{"compound": "Co3Fe2Ga(10-10)", "space_group": "P-3m1", "system": "3.4 Å film", "method": "r2SCAN", "magnetization M [μB per atom]": 1.86}